At the r2SCAN+rVV10 level, Al3LuC3 (#194) shows a highest hole effective mass in any crystal direction of 1.03 mₑ, an energy separation between the highest and second-highest valence bands at the VBM k-point of 0.30 eV, a closest approach in energy of the next band to the lowest conduction band in the vicinity of the CBM of 0.17 eV, a minimum splitting between the top two valence bands near the VBM of 0.21 eV and a limited DOS effective mass of electrons of 0.85 mₑ. According to a calculation of effective masses (r2SCAN on HSE06's structure, without spin-orbit coupling), Li2GeO3 (Cmc21) has an average hole effective mass of 3.87 mₑ, an electron density-of-states effective mass of 0.53 mₑ, an effective electron mass m_n* in the direction of lowest mass of 0.48 mₑ, an electron effective mass in the heaviest direction of 0.58 mₑ, an energy separation to the next conduction band at the CBM of 3.49 eV and a valence-band DOS effective mass of 7.58 mₑ.